r²SCAN gives LaPt3Ga2 (P6/mmm) a net magnetization of 0.0 μ_B/atom. r²SCAN gives Hf3CP (Cmcm) a net magnetization of 0.0 μ_B/atom. r2SCANh gives chalcopyrite TlCuS2 (I-42d) a net magnetization of 0.0 μ_B/atom. r2SCANh predicts that B2AsP (I-42d) has a net magnetization of 0.0 μ_B/atom. r2SCAN+rVV10 gives Tl2Te3 (dithallium tritelluride) (Cc) a net magnetization of 0.0 μ_B/atom. r²SCAN predicts that NaBi5O8 (P-1) has a net magnetization of 0.0 μ_B/atom. r2SCAN+rVV10 predicts that Cr16Ta15VO88 (R3m) has a net magnetization of 0.0 μ_B/atom. r2SCANh gives ordered ZnGe0.5Si0.5N2 (P2_1) a net magnetization of 0.0 μ_B/atom. r²SCAN predicts that Ge2OsSi21O48 (C2) has a net magnetization of 0.0 μ_B/atom. r²SCAN predicts that Pd6InBi (P4/mmm) has a net magnetization of 0.0 μ_B/atom. r2SCAN+rVV10 gives BaSrZrSnO6 (P4/nmm) a net magnetization of 0.0 μ_B/atom. r²SCAN predicts that SmIr3P (I4mm) (remark: 4f moments left out) has a net magnetization of 0.0 μ_B/atom.